## BaZrP2 [R-3m, #166]
PET-OMAD-S (machine-learned potential) results
GH: 42.17 GPa
Hill Young's modulus EH: 106.5 GPa
C11: 121.0 GPa
C12: 38.49 GPa
C13: 54.85 GPa
C33: 138.2 GPa

## NiWO4 [P2/c], Se substituting for O (next to 1 Ni and 2 W), 1 in 16
r2SCAN+rVV10 results
remark: not the ground state; doubtful: it includes the strain energy of another functional's geometry
ΔE_sub: 5.18 eV

## (100) CuSn2 surface [Pnma, #62], slab thickness = 8.0 Å
DFT-HSE06 results
DOS near EF (about ±0.2 eV): 0.394 states/eV per atom

## IrAsTe [P21/c], (001) surface, 12.4 Å film
GW (G0W0@r2SCAN) results
calculated minimum direct band gap: 0.708 eV

## Pt3TeS5, neutral S vacancy (site 5 of 5) in a sheet, 27-atom cell
DFT-HSE06 results
distance between the outermost atomic planes: 2.883 Å
mean radial shift ⟨Δr⟩ of the defect's first neighbours (negative if inward): 0.001 Å
largest displacement magnitude among host-lattice atoms: 0.036 Å

## Rh8LiSn15 [Imm2, #44]
DFT-PBEsol results
DOS near EF (about ±0.4 eV): 0.416 states/eV per atom

## Sc2InN3 [Pmmn], (001) surface, 9.6 Å film
HSE12 results
electron affinity: 4.09 eV

## HfTi3C2N2 [P4/mmm, #123], neutral nitrogen vacancy defect (next to 2 Hf and 4 Ti), 32-site supercell, all Δμ = 0 relative to the elemental phases
vdW-DF3-opt2 results
remark: doubtful: it includes the strain energy of another functional's geometry
defect formation energy: 3.45 eV